{"formula": "Zr2HfSe6", "case": "substitutional As on the Se site in a sheet, 1 in 24", "xc": "RPBE", "theoretical maximum gap around the Fermi energy [eV]": 0.202, "theoretical energy gap between occupied and unoccupied states [eV]": 0.000}
{"formula": "ordered Hg0.5Zn0.5Se", "sg": "No. 156", "xc": "PET-OMAD-S (machine-learned potential)", "E_f [eV per atom]": -0.41}
{"formula": "monoclinic MnLi2O3", "case": "neutral vacancy on the Mn sublattice, 36-atom cell, from the pure elements", "xc": "LDA", "remark": "doubtful: it includes the strain energy of another functional's geometry", "ΔEf [eV]": 7.97}
{"formula": "AgAs2(001) slab", "sg": "No. 58", "case": "6.8 Å film", "xc": "PBE", "E_surf [J m⁻²]": 0.58}
{"formula": "CsCl-type CsAu", "sg": "Pm-3m", "case": "(110) surface, 12.4 Å film", "xc": "PBEsol", "remark": "doubtful: it includes the strain energy of another functional's geometry", "E_surf [J m⁻²]": 0.17}
{"formula": "Cu2NiCo", "sg": "No. 25", "xc": "PBE", "DOS within ~0.4 eV of EF [states/eV per atom]": 0.947, "spin polarization near the Fermi level [%]": -48.36, "max. atomic spin moment ms [μ_B]": 1.674}
{"formula": "Al3GaMg2O8", "sg": "No. 8", "case": "neutral vacancy on the O sublattice (site 2 of 8), 28-atom cell, from the pure elements", "xc": "PBE", "remark": "doubtful: it includes the strain energy of another functional's geometry", "ΔEf [eV]": 4.18}
{"formula": "ZrSnSe4", "sg": "P2/m", "case": "sheet, 3 layers", "xc": "PBE+D3(BJ)", "electron work function [eV]": 5.85}